Q: What does r2SCAN give for ZnTe doped to 10^18.3 cm⁻³ with phosphorus and grown at 625 °C with the anion chemical potential a fraction 0.8 of the way from the anion-poor to the anion-rich limit?
A: The log10 of the hole concentration in cm⁻³ is 18.26, the acceptor transition level relative to the VBM is 0.0447 eV and the dopant supersaturation is -0.265 eV.

Q: What does DFT-r2SCAN give for RaPtSi (space group P-6m2, hexagonal)?
A: The net magnetic moment μ is 0.00 μB/atom.

Task: estimate the RPBE result for Au3Ag/Au(111), 400 °C, 10000 Pa.
Answer: minimum energy change for swapping with a second-layer atom -0.10 eV, activation energy of the reaction between O and H atoms 0.76 eV and activation barrier for OH + H 0.33 eV

Q: What does DFT-r2SCAN give for Hf2WC3 (space group C2/m)?
A: The crystal density is 13.75 g/cm³, the E_hull (compound itself excluded from the hull) is 83 meV/atom, the E_coh per atom is 7.96 eV per atom and the D(E_F) is 0.27 per eV per atom.

Task: estimate the r2SCAN+rVV10 result for RbHf2N3 (space group P-3m1, trigonal).
Answer: net magnetic moment μ 0.00 μB/atom

Q: What does r2SCAN+rVV10 give for the LiCd2InTe4 (001) surface (space group I-42m, tetragonal)?
A: The specific surface energy is 0.46 J m-2.

Q: What does DFT-PBE give for the C11b WSi2 (001) surface?
A: The work function φ is 4.51 eV.
Experimentally, WSi2 (I4/mmm) has a work function of 4.7 eV (approximate mid-value of reported values).

Task: estimate the DFT-PBE result for the CeSi (010) surface (space group Cmcm, orthorhombic).
Answer: work function φ 2.31 eV

Task: estimate the HSE06 defect energies with mass action result for MoSe2 doped to 10^20.67 cm⁻³ with niobium and grown at 1100 °C with the anion chemical potential a fraction 0.7 of the way from the anion-poor to the anion-rich limit.
Answer: log10 of the hole concentration in cm⁻³ 20.67, log10 of the solubility limit in cm⁻³ 20.94 and dopant supersaturation -0.183 eV

Task: estimate the HSE06+D3 result for AgCuI2 (space group P-3m1).
Answer: formation enthalpy -0.22 eV per atom

Task: estimate the DFT-PBEsol result for TbNi2B6 (space group Cmmm).
Answer: crystal density 7.04 g/cm³ and D(E_F) 0.22 per eV per atom

Task: estimate the r2SCAN, on the structure from r2SCAN+rVV10 result for Th2COF2 (space group P2/m, monoclinic).
Answer: ε_∞ (r2SCAN) 5.41

Task: estimate the HSE06 momentum matrix elements and transition energies result for the beryllium–phosphorus complex in Al8Ga27In1N36.
Answer: radiative electron capture rate constant 0.745 10⁻¹³ cm³/s

Q: What does DFT-PBE give for the dimerized surface with H3CO–Si–Si(NH)–Cl units at an applied strain of +1.5%?
A: The strain and steric energy is 1.01 eV per dimer and the ionisation potential is 4.46 eV.

Task: estimate the PBEsol result for SiC: 4H-SiC with 1 C, 1 O and 1 P added, in charge state −1, structure 8abfba.
Answer: energy relative to the starting structure -6.79 eV

Q: What does r2SCAN+rVV10 give for the LiBaHTe (01-12) surface (space group P3m1, trigonal)?
A: The specific surface energy is 0.63 J m-2.

Q: What does DFT-PBE give for the B2 CoBe (310) surface (spin-paired calculation)?
A: The work function φ is 4.49 eV.

Q: What does DFT-r2SCAN give for Li2BeO2 (space group I-42d, tetragonal)?
A: The crystal density is 2.50 g/cm³, the E_hull (compound itself excluded from the hull) is 85 meV/atom and the E_coh per atom is 4.83 eV per atom.

Q: What does DFT-HSE06 give for Rb2NaVO4 (space group P2_1/m, monoclinic)?
A: The computed electronic band gap is 5.64 eV.

Q: What does HSE06 with spin-orbit coupling where it matters give for ScInF6 (space group R-3, rhombohedral) (carriers: electrons)?
A: The average electron effective mass is 0.70 m₀.

Task: estimate the r2SCAN+rVV10 result for YThBi4 (space group P4mm, tetragonal).
Answer: mean atomic volume 31.0 Å3/atom

Task: estimate the r2SCAN+rVV10, against HSE06's band edges result for interstitial H in PbCuBr3 (space group Cmcm).
Answer: donor transition level below the conduction band minimum 1.31 eV, acceptor level of interstitial hydrogen above the valence-band maximum 1.37 eV and deepest defect transition level, from the nearer of the VBM and CBM 1.31 eV

Q: What does DFT-r2SCAN give for Nb5Cu4Si4 (space group I4/m, tetragonal)?
A: The crystal density is 7.42 g/cm³, the E_hull (compound itself excluded from the hull) is -13 meV/atom, the E_coh per atom is 5.65 eV per atom and the D(E_F) is 0.28 per eV per atom.

Q: What does DFT-r2SCAN give for ScZr2W6 (space group P-3m1, trigonal)?
A: The formation enthalpy is -0.06 eV per atom.

Q: What does DFT-r2SCAN give for CaPd6Sn (space group P6_3/mmc, hexagonal)?
A: The formation enthalpy is -0.52 eV per atom.

Task: estimate the r2SCAN+rVV10 result for Ba2ZnP2 (space group Ibam, orthorhombic).
Answer: crystal density 4.73 g/cm³, E_hull (compound itself excluded from the hull) -46 meV/atom and E_coh per atom 3.76 eV per atom

Task: estimate the RPBE result for Cu/Ir(111) at 250 °C and 2 Pa (remark: counted from water less hydrogen).
Answer: ΔE_O 0.74 eV

Q: What does DFT-r2SCAN give for Zr2Tl2B (space group P-3m1, trigonal)?
A: The formation enthalpy is -0.38 eV per atom.

Q: What does rev-vdW-DF2 give for CaTiBr6 (space group R3)?
A: The net magnetic moment μ is 0.00 μB/atom.

Task: estimate the r2SCAN, with faces that PET-OMat relaxed and DFT didn't result for MoAlB4 (space group P-3m1).
Answer: formation energy ΔE_f of a 5 nm nanocrystal, based on slabs optimized with a machine-learning force field alone -0.041 eV per atom

Q: What does DFT-r2SCAN give for TbCu2In (space group Fm-3m, cubic) (remark: 4f moments left out)?
A: The net magnetic moment μ is 0.00 μB/atom.

Task: estimate the DFT-PBE result for MoC/HfO2/SiO2 (t_HfO2 = 1.8 nm, t_SiO2 = 0.7 nm, cap plane: 2 Al).
Answer: ideal work of separation 5.21 J m-2